DFT results

1. amorphous InGaZnO4 of low density (5.24 g/cm³), Ga atom (neighbours O at 1.82, 1.82 and 1.83 Å; H at 1.63 Å; nearest metal Zn at 2.66 Å; 1.63 Å from the defect) at interstitial H (charge -1; as H on metal; nearest metals Ga at 1.6 Å, Zn at 1.7 Å, In at 3.3 Å, Ga at 3.4 Å and In at 3.4 Å): r2SCAN meta-GGA (remark: not checked against measurements; a learned potential made the glass; usually not the lowest form at this charge; without the cell's charged background, about 0.2 eV higher per unit of positive charge; with the core hole its sign may differ) initial-state Ga 1s binding-energy shift (relative to its element's mean in the defect-free film) 0.09 eV, initial-state Ga 1s binding-energy shift (relative to the same atom without the defect) -0.07 eV
2. a shorted capacitor of polar (Pca21) Hf0.5Zr0.5O2 (111) between Ru(0001) electrodes, 6 cation planes thick, ordered alloy, hcp Ru strained to fit the film, abrupt single-domain model, polarization counted from cubic fluorite, with La in place of all the outermost cations and 1/2 O removed for each outermost cation at its top interface, at the top electrode: r²SCAN+rVV10 (remark: this method missed its lab check; includes any change in the interface's bonding) change in the electron barrier on polarization switching (pointing away from the electrode minus toward it) 0.26 eV, change in the electron barrier on polarization switching (pointing away from the electrode minus toward it, scaled to a thick film) 0.25 eV, effective screening length 0.035 Å
3. asymmetric 50.1° grain boundary (2 -3 0)/(-2 8 -7) (Σ39) in CsCl-type RhAl: r2SCAN meta-GGA excess volume per area 0.47 Å, shortest Al-Al distance 2.61 Å, shortest Al-Rh distance 2.35 Å, shortest Rh-Rh distance 2.59 Å
4. gaseous C5Me5H, name: pentamethylcyclopentadiene: ωB97M-V//ωB97X-D3(BJ) C 2p share of the orbital emptied by vertical ionization 89 %, H 1s share of the orbital emptied by vertical ionization 10 %, root-mean-square radius of the orbital emptied by vertical ionization 1.9 Å
5. one Ne atom on free-standing monolayer h-BN with a six-atom hole (one ring) whose 6 rim atoms each carry one H: rev-vdW-DF2 on r²SCAN+rVV10 geometries (remark: r2SCAN+rVV10 missed its lab check on the few such cases measured) adsorption energy (in its physisorption well, negative if bound) -0.036 eV
6. gas-phase ligand-exchange reaction ZnCl2 + Al(CH3)3 → Zn(CH3)Cl + Al(CH3)2Cl: PW6B95-D3(BJ)//ωB97X-D3(BJ) (remark: not checked against measurements) reaction enthalpy at 298 K -49.9 kJ/mol
7. aqueous cleavage of the Al-O bond of [Al(OH)3-OSi(OH)3]⁻ (a cluster model of a silicate of Al) by HF with H3O⁺, extra explicit H2O: 3, etchant: 1 mol/L, preassociated, pathway: metal binds incoming ligand first: LC-ωPBE-D3(BJ)/SMD//B3LYP-D4 (remark: this method missed its lab check; the change with temperature is unreliable; the metal has fewer neighbors than in many solids, so may react far more easily than its film; the metal may hold too few waters; ωB97M-V's barriers on metals are below measured ones; forms with a further bridge, which can be much lower, were left out) log10 of the Eyring rate per bond in s⁻¹ (80 °C, 1 mol/L of preassociated etchant) 5.8
8. SiCl2F2 adsorbed on Si-terminated NiSi2(111): rev-vdW-DF2 zero-point energy change on adsorption 0.02 eV, net Bader charge on the adsorbate -0.05 e, work function change on adsorption (one adsorbate per 1.15 nm²) 0.04 eV, highest harmonic wavenumber of the adsorbate 943 cm-1
9. aqueous [WO2(C6H4NO2)(OH)(H2O)], octahedral, singlet, ligand bound by 1 carboxyl O and 1 ring N; ligand, in any protonation state: picolinate: ωB97M-V/SMD//B3LYP-D4 with 12 explicit outer waters total intrinsic atomic orbital charge on the outer waters 0.05 e
10. gas-phase reaction Ru(CH3)Cp(CO)2 → Ru(CH3)Cp(CO) + CO: ωB97M(2)//PBE0-D3(BJ) (remark: the same calculation in ωB97M-V missed its lab check) reaction enthalpy at 298 K 212.6 kJ/mol
11. encounter complex in the gas-phase protolytic reaction of Al(CH3)3 with CH3OH yielding Al(CH3O)(CH3)2 and CH4, in the singlet electronic state: PW6B95-D3(BJ)//ωB97X-D3(BJ) (remark: not checked against measurements) enthalpy at 298 K relative to the separated reactants -75.8 kJ/mol
12. Au vacancy on Al/Au-terminated fluorite AuAl2(110), unreconstructed surface: r2SCAN meta-GGA (remark: not checked against measurements; its lowest form is Al vacancy plus Al on Au's site; a lower path may exist; may depend on the cell's size; this ideal face wouldn't be stable in equilibrium) Vineyard attempt frequency (across [-110]) 83 THz, magnitude of the saddle's imaginary frequency (across [-110]) 0.5 THz
13. gas-phase oxidative addition of HCl to Pt(CH3)2(CO) to form PtH(CH3)2Cl(CO): PBE0-D3(BJ)//ωB97X-D3(BJ) (remark: the same calculation in ωB97M-V missed its lab check on activation energies) activation enthalpy at 298 K (from separated reactants, singlet path) -9.4 kJ/mol
14. a-In–Ga–Zn–O with cation ratio In:Ga:Zn = 1:4:1, O vacancy (charge +1; the missing O was bonded to 1 Ga and 2 Zn; nearest metals Ga at 1.8 Å, Zn at 2.0 Å, Zn at 2.3 Å, Ga at 3.2 Å and Ga at 3.5 Å): HSE06 hybrid DFT (remark: not checked against measurements; a learned potential made the glass) energy relative to the mean of the two neighbouring charge states (positive if this form is never stable) 0.73 eV
15. Mo(110)/a-Al2O3/Mo(110) stack with 6.2 × 10¹⁴ cm⁻² of additional O, the stack's interface 1: LAK (remark: one small model of the interface; the same calculation in HSE06 failed its lab check) electron barrier from the Fermi level to the oxide's CBM 1.50 eV
16. rhenium interstitial in amorphous W2N, optimized from starting points in the largest free-volume pockets, avg. over sites: PBEsol on r²SCAN geometries (remark: not checked against measurements; a learned potential made the glass; the glass settled further at some sites) solution energy (against bulk Re) 0.75 eV
17. reaction CHCHC* + O* → CCHC* + OH* on the Rh(211) surface: rev-vdW-DF2 (remark: not checked against measurements) reaction energy (each species adsorbed separately) 0.25 eV
18. reactant complex of the gas-phase ligand exchange Ru(Me-amd)2(CO)2 + SiH2Cl2 → Ru(Me-amd)Cl(CO)2 + SiH2ClN(C(CH3)(NCH3))(CH3), singlet; Me-amd: N,N'-dimethylacetamidinate: PW6B95-D3(BJ)//ωB97X-D3(BJ) (remark: not checked against measurements) enthalpy at 298 K relative to the separated reactants -42.2 kJ/mol
19. hafnium zirconate (HfZrO4) in Cmmm, Cr_{i}: HSE06 hybrid DFT (remark: a lower state may be missing; less sure for a partly filled d or f shell; the host's gap may be too narrow; this method missed its lab check) transition level above valence band (+1/0) 5.16 eV, transition level below conduction band (+1/0) 0.16 eV
20. bare TiN(100), reaction Si2Cl6 → SiCl3* + SiCl3*, 1.16 nm² cell: optB88-vdW//r²SCAN+rVV10 (remark: r2SCAN+rVV10 missed its lab check on barriers; the adsorbed molecule has a nearly broken bond) activation barrier (from the adsorbed state) 0.53 eV
21. zincblende gallium monoarsenide, F_{As}, charge +1, spin 1/2, about Cs symmetry, nucleus: F with 2 Ga at 2.04 to 2.05 Å, part of the defect, 3.13 Å from the atom with the most spin: HSE06 hybrid DFT (remark: this charge is never the stable one) net spin on the atom (in its Voronoi cell) 0.079 electrons, net s spin on the atom (in its PAW sphere) 0.005 electrons, net p spin on the atom (in its PAW sphere) 0.009 electrons
22. a-In–Ga–Zn–O with cation ratio In:Ga:Zn = 4:2:3, O atom (neighbours Ga at 1.87 Å (which has 4 O), In at 2.13 Å (4 O), In at 2.16 Å (5 O); 2.76 Å from the defect) at an O vacancy (charge 0; the missing O was bonded to 1 In, 1 Ga and 2 Zn; nearest metals Ga at 1.7 Å, Zn at 1.9 Å, Zn at 2.0 Å, In at 2.9 Å and Ga at 3.2 Å): r2SCAN meta-GGA (remark: not checked against measurements; a learned potential made the glass; with the core hole its sign may differ) initial-state O 1s binding-energy shift (relative to its element's mean in the defect-free film) -0.08 eV, initial-state O 1s binding-energy shift (relative to the same atom without the defect) 0.22 eV
23. anatase TiO2 co-doped with 2 Al and 2 Ta on Ti sites per 8 formula units, space group C222, fully optimized lattice, most stable atomic arrangement found, axes referred to ideal anatase with a ≤ b: PBEsol on r²SCAN+rVV10 geometries (remark: not checked against measurements) mean Born effective charge of Ti along a 6.47 e, mean Born effective charge of Ti along b 6.47 e, mean Born effective charge of Ti along c 5.14 e, mean Born effective charge of Ta along a 5.81 e, mean Born effective charge of Ta along b 5.81 e, mean Born effective charge of Ta along c 6.56 e
24. third transition state in the aqueous cleavage of the Si-Si bond of Si(OH)3-SiH3 (a cluster model of silicon) by HO2⁻ (keeping its O-O bond), 3 further explicit waters, etchant at 1 mol/L, associative path; at this point: H transfer: ωB97M-V/SMD//B3LYP-D4 intrinsic atomic orbital charge on the central Si 1.94 e, intrinsic atomic orbital charge on the leaving Si -0.01 e
25. bare Ru(0001), reaction Hf(NEtMe)4 → Hf(NEtMe)3* + NEtMe* (Hf(NEtMe)4 = tetrakis(ethylmethylamido)hafnium) at a full inhibitor layer of bis(dimethylamino)dimethylsilane (bound by SiMe2(NMe2)2 → SiC6H17N2* + ½ H2; 1.9 per nm²), 1.57 nm² cell, gas at 10 Pa: transition-state theory on optB88-vdW//r²SCAN+rVV10 (remark: not checked against measurements; an unconfirmed saddle; the inhibitors move aside, over an unknown barrier; with estimated vibrations) log10 of the rate constant of the reaction from the adsorbed state in s⁻¹ (250 °C) -20.0
26. isolated P⁰–Cd⁰ atom pair, minimum-energy electronic state among those found: scalar-relativistic r²SCAN energy of the next electron configuration found above the lowest (2 Å apart) 0.41 eV, energy of the next electron configuration found above the lowest (2.2 Å apart) 0.04 eV, energy of the next electron configuration found above the lowest (2.4 Å apart) 0.41 eV, energy of the next electron configuration found above the lowest (2.6 Å apart) 0.72 eV
27. indium monoarsenide (InAs) in F-43m, Ge_As at the ISF on the (111) plane, q = -1: HSE06 on r²SCAN geometries (VASP) (remark: not checked against measurements; uncertain by about 0.005 eV from the potential step across the fault) segregation energy (on the site nearest the fault plane, negative if bound, from the side of the polar fault on which the guest's energy is lower) 0.029 eV, segregation energy (on the lowest site near the fault, negative if bound, from the side of the polar fault on which the guest's energy is lower) 0.007 eV
28. reaction H2O* + F* → HF* + OH* on the W(110) surface: harmonic transition-state theory on RPBE//rev-vdW-DF2 log10 of the backward rate constant in s⁻¹ (300 °C, per site at unit coverages) 10.9
29. gas-phase dissociative electron attachment e⁻ + BEtCl2 → BEtCl + Cl⁻: ωB97M-V//ωB97X-D3(BJ) (remark: not checked against measurements) thermochemical threshold energy at 0 K 1.73 eV
30. otherwise H-passivated (110) surface of Ge, band of the Si-H stretch of SiH bonded to two Cl and Ge (one mode per cell) at the reacting site after the step SiH2Cl2(g) → SiHCl2* + H* (at two bonded surface atoms (bare Ge and bare Ge)), slab model with a cell area of 1.4 nm²: r²SCAN+rVV10 (remark: the product may have lower forms) harmonic wavenumber 2243 cm-1, anharmonic wavenumber (Morse estimate) 2163 cm-1, harmonic wavenumber with D in place of H 1614 cm-1
31. breakdown of CC(O)CC(C)O already adsorbed on molybdenum (321) into CC(C)O* and CCO*: rev-vdW-DF2 (remark: not checked against measurements) reaction energy (each species adsorbed separately) -0.15 eV
32. BaZn2Si2 in I4/mmm, r2SCAN structure: LAK product ρλ of resistivity and mean free path (constant mean free path, along a) 27.7 ×10⁻¹⁶ Ω m², product ρλ of resistivity and mean free path (constant mean free path, along c) 41.2 ×10⁻¹⁶ Ω m², product ρλ of resistivity and mean free path (constant mean free path, from the conductivity's mean over directions) 31.1 ×10⁻¹⁶ Ω m²